DFT results

Formula  Symmetry  Theory  Result
LaPtP  I4₁md  r2SCAN+SOC  volume 21.2 Å³/atom
Ta2NbSb  P42/mmc  PBEsol  bulk modulus 197 GPa